Compound; Symmetry; Case; Functional; Remark; Summed spin population Σρ(As) [electrons]; Summed spin population Σρ(Ga) [electrons]; Summed spin population Σρ(Ir) [electrons]
zinc-blende GaAs; F-43m; Ir on Ga's site, charge +1, spin 1/2, about C3v symmetry; PBEsol on HSE06 geometries; sensitive to the k-mesh; 0.41; 0.24; 0.35